transition-state theory on ωB97M-V//r²SCAN+rVV10 predicts that the reaction Ge2H6 → GeH2(GeH3)* + H* on amorphous HfO2 with 6.7 OH per nm² (1.19 nm² cell, gas at 10 Pa) (remark: r2SCAN+rVV10 missed its lab check on sticking probabilities; one patch of a glass that a learned potential made; other bonds change too; the product can fall back, so it assumes a further step that takes 1 s; the product is barely a minimum; with estimated vibrations) has a log10 of the net rate per site in s⁻¹ at 150 °C, for this reaction in the absence of competing ones of -22.0, a log10 of the net rate per site in s⁻¹ at 250 °C, for this reaction in the absence of competing ones of -20.3, a log10 of the net rate per site in s⁻¹ at 350 °C, for this reaction in the absence of competing ones of -19.1 and a log10 of the net rate per site in s⁻¹ at 450 °C, for this reaction in the absence of competing ones of -18.3.